DFT results

Compound; Space group; Theory; Cell volume per atom [Å3/atom]
ZrTaW; Imma; PBEsol; 19